MoOCl4 adsorbed on a full inhibitor layer of acetic acid (bound by AcOH + OH* → C2H3O2* + H2O; 3.4 per nm²) on non-crystalline SiO2 with 4.1 surface OH groups per square nanometer (1.45 nm² surface unit cell) was studied in transition-state theory on optB88-vdW//r2SCAN+rVV10 (remark: not checked against measurements; one patch of a glass that a learned potential made; the slab has a lower form; with estimated vibrations), where its Arrhenius activation energy for molecular desorption (400 °C) equals 1.16 eV, its decadic logarithm of the molecular desorption rate constant in s⁻¹ at 250 °C equals 6.9, its decadic logarithm of the molecular desorption rate constant in s⁻¹ at 400 °C equals 9.4 and its decadic logarithm of the molecular desorption rate constant in s⁻¹ at 550 °C equals 11.0.

(cyclopentadienyl)tris(dimethylamido)hafnium adsorbed on a full inhibitor layer of butylamine (bound by BuNH2 → C4H11N*; 1.7 per nm²), less one molecule per cell, on amorphous Si3N4 with 4.3 NH2 and 4.3 NH per nm² (1.16 nm² cell) was studied in transition-state theory on optB88-vdW//r2SCAN+rVV10 (remark: not checked against measurements; one patch of a glass that a learned potential made; the slab has a lower form; with estimated vibrations), where its Arrhenius activation energy for molecular desorption (250 °C) equals 1.34 eV, its decadic logarithm of the molecular desorption rate constant in s⁻¹ at 150 °C equals 3.1, its decadic logarithm of the molecular desorption rate constant in s⁻¹ at 250 °C equals 6.2 and its decadic logarithm of the molecular desorption rate constant in s⁻¹ at 350 °C equals 8.2.